crystal, symmetry, case, theory, result
CV2, -, "(10-10) film, about 10 Å thick, with W for the outermost V", DFT (PBEsol), mean distance to the nearest neighbour 2.010 Å; height between the outermost atoms 8.739 Å; distance from a replaced site to the nearest atom of the rest of the film 2.012 Å
wurtzite magnesium oxide, No. 186, "(11-20) surface, 5.0 Å thin film", DFT (r2SCAN), mean distance to the nearest neighbour 1.918 Å; distance between the film's outermost nuclei 3.228 Å; shortest distance between two atoms 1.900 Å